According to rigid-ion Morse (force field), ZrO2 (No. 29) (+3% biaxial strain in (010), no Poisson relaxation) (remark: doubtful) has a strain energy of 2.438 meV per atom and a half-trace of the in-plane stress tensor (compression negative) of -11.66 GPa. According to SevenNet-0 (machine-learned potential), Ga4Al2PSb5 (No. 146) (-4.5% biaxial strain in (10-10), no Poisson relaxation) has a strain energy of 41.15 meV per atom and a half-trace of the in-plane stress tensor (compression negative) of -5.613 GPa. According to r2SCAN meta-GGA, Hf4Fe4Cu2Rh2AlIn3 (No. 42) (under biaxial strain of -1% in the (001) plane) (remark: doubtful) has a strain energy of 2.021 meV per atom and a half-trace of the in-plane stress tensor (compression negative) of -2.047 GPa. According to DFT (PBEsol), Cu2HgSnS4 (No. 121) (under biaxial strain of -2% in the (001) plane) has a strain energy of 3.961 meV per atom and a half-trace of the in-plane stress tensor (compression negative) of -1.496 GPa. According to PET-OMat-S (machine-learned potential), TiCoPtAl (No. 216) (under uniaxial strain of -2.4% in the [001] direction) has a strain energy of 3.342 meV per atom and a stress along the uniaxial loading direction (positive for tension) of -3.163 GPa. At the r2SCAN meta-GGA level, RaSb2O6 (No. 162) (under biaxial strain of -1.5% in the (0001) plane) shows a strain energy of 6.409 meV per atom and a half-trace of the in-plane stress tensor (compression negative) of -4.007 GPa. According to r2SCAN meta-GGA, Au2Co2TeO6 (C2/m) (+4.5% biaxial strain in the (010) plane, other dimensions held) (remark: doubtful) has a strain energy of 41.29 meV per atom. According to DFT (PBEsol), CaZnO2 (No. 59) (under biaxial strain of +2.4% in the (001) plane) has a strain energy of 10.65 meV per atom and a half-trace of the in-plane stress tensor (compression negative) of 6.250 GPa. At the GFN1-xTB (tight binding) level, Ti8Si2C3N (No. 8) ([001]–[010] shear strain: +1.5%) shows a strain energy of 0.753 meV per atom and a shear stress of 1.322 GPa. According to r2SCAN+rVV10, ordered Hf0.5Zr0.5Se5 (No. 38) (under biaxial strain of -2.4% in the (001) plane) has a strain energy of 12.72 meV per atom and a half-trace of the in-plane stress tensor (compression negative) of -3.390 GPa. According to Stillinger-Weber (force field), Hg3Zn3Se4Te2 (No. 156) (under uniaxial strain of -1.5% in the [0001] direction) has a strain energy of 1.269 meV per atom and a stress along the uniaxial loading direction (positive for tension) of -0.992 GPa. At the GFN1-xTB (tight binding) level, Nb (Im-3m) (+1.6% biaxial strain in the (110) plane) shows a strain energy of 4.572 meV per atom and a half-trace of the in-plane stress tensor (compression negative) of 1.964 GPa. According to PET-OMAD-S (machine-learned potential), Nb7C2N5 (No. 71) (under biaxial strain of -1% in the (010) plane) has a strain energy of 4.327 meV per atom and a half-trace of the in-plane stress tensor (compression negative) of -6.761 GPa. According to rigid-ion Morse (force field), X2-Sc2SiO5 (+1.5% biaxial strain in (001), no Poisson relaxation) has a strain energy of 5.849 meV per atom and a half-trace of the in-plane stress tensor (compression negative) of 4.935 GPa. According to SevenNet-l3i5 (machine-learned potential), X2-Y2SiO5 (C2/c) (+2% biaxial strain in the (001) plane) has a strain energy of 7.321 meV per atom and a half-trace of the in-plane stress tensor (compression negative) of 4.141 GPa. According to MACE-MPA-0 (machine-learned potential), Fe3CoPtNi7 (Pmmm) (+0.5% biaxial strain in the (001) plane) has a strain energy of 0.492 meV per atom and a half-trace of the in-plane stress tensor (compression negative) of 1.331 GPa.